First-principles data

We ran LDA on Sc$_{3}$AlO$_{6}$ [R32, no. 155] (remark: doubtful) and found that its conduction-band effective mass is 5.21 m0. When Pd2NiB3 [Cmcm] (+1% uniaxial strain along [010]) is calculated with PBEsol, the mean density of states in a window of roughly ±0.4 eV centred on E$_{F}$ is 0.315 states/eV per atom, the strain energy is 0.580 meV atom⁻¹ and the uniaxial normal stress (compression negative) is 2.023 GPa.